{"formula": "1T-HfTe2", "sg": "P-3m1", "xc": "DFT-LDA", "remark": "doubtful", "average DOS within approximately ±0.4 eV of the Fermi level [states/eV per atom]": 0.264}